Mn substituting for Si at the Σ5 (310)[001] symmetric tilt grain boundary in fluorite NiSi2, one solute atom per 0.92 nm² by RPBE (remark: not checked against measurements) => segregation energy from a substitutional site in bulk NiSi2 (negative if bound) (most stable site) -0.03 eV